Task: estimate the r²SCAN+rVV10 result for K3Mg2PaSe6 (space group C2/m).
Answer: theoretical bandgap energy 1.9 eV

Q: What does r2SCAN give for LaFe2Si (space group R-3m)?
A: The L* is 80, the color coordinate a* is -2, the CIE b* is 4 and the C*_ab is 4.

Q: What does r2SCAN give for Hf3FeB7 (space group Cmcm)?
A: The partial DOS of Hf 5d states at E_F per eV and Hf atom is 0.40, the partial DOS of Fe 3d states at E_F per eV and Fe atom is 1.08 and the partial DOS of B 2p states at E_F per eV and B atom is 0.090.

Q: What does r2SCAN give for ZrTiAl (space group Cmcm)?
A: The ΔE_f is -0.3 eV/atom.